the first intermediate in the aqueous cleavage of the Si-O bond of Si(OH)3-OH by NH2OH (by its O), 3 further explicit waters, etchant at 1 mol/L, associative path; at this point: adduct by B3LYP-D4/C-PCM -> Si–O distance to the leaving group 1.745 angstrom